DFT results

Q: What does BEEF-vdW on rev-vdW-DF2 geometries give for an ordered monolayer of the thiol C4H10S (R-SH → RS* + H*, R = butyl, H* on a surface anion) on bare m-ZrO2(-111) surface (packing density 2.25 molecules/nm², 1 per supercell) (remark: this kind of calculation missed its lab check; such changes were mostly too negative)?
A: The ΔWF upon coating (vacuum-level offset, band bending not included) is -0.55 eV.